First-principles data

At the DFT-HSE06 level, a Ga–Mg defect pair (Ga<sub>Si</sub>–Mg<sub>Si</sub>) in alpha-quartz silica in P3<sub>2</sub>21 (ground-state structure at each charge state q) (remark: depends on the cell's size; not checked against measurements) shows a pressure coefficient of the (0/-1) transition level relative to the valence band maximum of 178 meV/GPa and a pressure coefficient of the (0/-1) transition level relative to the conduction band, as depth below the CBM of -73 meV/GPa. At the r2SCAN on HSE06 geometries level, an Al–N defect pair (Al<sub>Hf</sub>–N<sub>O</sub>) in polar orthorhombic hafnium oxide in Pca2<sub>1</sub> (charge -1, spin 1/2, on the O site with 3 Hf at a mean 2.10 Å, about C1 symmetry, nucleus: Hf with 6 O at 2.02 to 2.31 Å and 1 N at 2.22 Å, 2.22 Å from the atom with the most spin, mean of 2 alike) (remark: the electron may be partly the host's own; the isotropic part lacks core polarization) shows an isotropic component of the ¹⁷⁷Hf hyperfine tensor of -21.9 MHz and a ¹⁷⁷Hf dipolar HFC A<sub>dip</sub> (A∥ = A<sub>iso</sub> + 2A_dip) of 0.60 MHz.